Calculated properties

Task: estimate the DD-PBE0 on HSE06 geometries result for substitutional C on the N site (CN) in AlN (aluminium nitride) (charge +2, spin 1/2, about Cs symmetry, nucleus: Al with 3 N at 1.81 Å and 1 C at 2.00 Å, 2.0 Å from the atom with the most spin) (remark: this charge is never the stable one; the ground state is unsure; the isotropic part lacks core polarization).
Answer: isotropic component of the aluminum-27 hyperfine interaction -10.6 MHz and ²⁷Al anisotropic hyperfine constant b (A∥ = a + 2b) 0.91 MHz

Task: estimate the HSE06 on r²SCAN+rVV10 geometries result for polar orthorhombic (Pca21) HfO2 with Se on 6.25% of the anion sites (stress-free, Hf32O60Se4 cell, lowest unconstrained path found for polarization reversal in 32 formula units).
Answer: calculated E_gap (at the transition state) 3.42 eV

Task: estimate the scalar-relativistic PBE0 result for a pair of neutral Si and Cl atoms in vacuum (lowest electronic state found, relative to the separate atoms) (remark: not checked against measurements).
Answer: E_int at R = 0.4 Å 1149.2 eV, E_int at R = 0.45 Å 834.7 eV, E_int at R = 0.5 Å 616.6 eV, E_int at R = 0.6 Å 358.1 eV, E_int at R = 0.7 Å 224.3 eV and E_int at R = 0.8 Å 148.8 eV

Q: What does RPBE//rev-vdW-DF2 give for HCO adsorbed on Mo(110) with a precoverage of 1.7 (CH3)3CN nm⁻² (1.75 nm² cell) (remark: the same calculation in rev-vdW-DF2 missed its lab check on clean surfaces; the clean surface's cell may differ in width)?
A: The adsorption energy penalty vs. the clean surface (positive = weaker binding) is -0.06 eV.

Task: estimate the ωB97M-V//PBE0-D3(BJ) result for the gas-phase reaction WF5(OMe) → WF5 + OMe (remark: not checked against measurements; unsure, as CCSD(T) disagrees).
Answer: reaction enthalpy for bond cleavage at 298 K 358.6 kJ mol⁻¹, Gibbs energy change on reaction at 298 K and 1 bar 304 kJ mol⁻¹, Gibbs energy change on reaction at 500 K and 1 bar 266 kJ mol⁻¹ and Gibbs energy change on reaction at 700 K and 1 bar 228 kJ mol⁻¹

Q: What does r²SCAN+rVV10 give for the reaction Si-C + HF → Si-F + H-C of one molecule with one Si-C bond in hydrogenated amorphous silicon carbide (a-SiC:H, 42 at.% H, Si40C44H60 cell) (at one 1.9 Å bond picked for a low transition state, with the attacked Si bonded to 4 C, and the leaving C to 4 Si at angles of 86°, 121° and 122° to the bond, with the molecule beside it, before it reacts) (remark: the glass is a bond-switching model)?
A: The interatomic distance from the attacked Si center to the leaving-group C is 1.92 angstrom, the Si–F distance (attacked atom to the molecule's F) is 3.14 angstrom, the distance between the F of the molecule and the transferred H is 0.97 angstrom and the C(leaving)–H(transferred) distance is 1.82 angstrom.

Task: estimate the ωB97M-V//PBE0-D3(BJ) result for the gas-phase reaction Cu(iPr-amd) → CuH + CH3CH(CH3)NC(CH3)NC(CH3)CH3 (iPr-amd: N,N'-diisopropylacetamidinate) (remark: not checked against measurements).
Answer: enthalpy change for the reaction at 298 K 128.1 kJ mol⁻¹

Q: What does B3LYP-D4/C-PCM with no outer waters give for [Au(OH)(H2O)] in aqueous solution (linear, singlet)?
A: The length of the O–H bond to the most positive H atom is 0.974 angstrom, the zero-point vibrational energy is 98.1 kJ mol⁻¹ and the ligancy of Au is 2.

Task: estimate the rev-vdW-DF2 result for Al(N(CH3)2)2(EtCp) adsorbed on Al-terminated RuAl(100).
Answer: internal Al-N bond length of the adsorbate 1.95 angstrom and internal C-N bond length of the adsorbate 1.48 angstrom

Q: What does PBE0-D3(BJ)//ωB97X-D3(BJ) give for the gas-phase dissociative electron attachment e⁻ + AlO(OH) → AlO + OH⁻ (remark: not checked against measurements)?
A: The thermodynamic threshold (T = 0 K) is 3.00 eV.

Task: estimate the a mean-field microkinetic model on r²SCAN+rVV10//rev-vdW-DF2 (worse than guessing on published processes) result for thermal ALD of TaSi2 on Si-terminated TaSi2(10-12) from TaI5, then SiH3Cl (doses: 10 Pa for 2 s then 100 Pa for 10 s, with 5 s purges) (remark: this model missed its lab check; growth from the precursor alone may be false; saturation is unsure, as dense layers rebuild the surface; etching; that may be false, as this functional puts deposition too far uphill; the amount may depend on the film's assumed reach).
Answer: net Si gain per ALD cycle at a substrate temperature of 300 °C -0.63 atoms/nm², net Ta gain per ALD cycle at a substrate temperature of 300 °C -0.31 atoms/nm², net Si gain per ALD cycle at a substrate temperature of 400 °C -10 atoms/nm² and net Ta gain per ALD cycle at a substrate temperature of 400 °C -5.0 atoms/nm²

Q: What does LDA give for wurtzite Al0.75Sc0.25N with Y on 16.7% of the cation sites ((0001) film at -3% biaxial strain, one quasi-random Al28Sc12Y8N48 cell, lowest unconstrained path found for polarization reversal in 48 formula units) (remark: not checked against measurements)?
A: The energy barrier for polarization reversal is 54.7 meV per formula unit.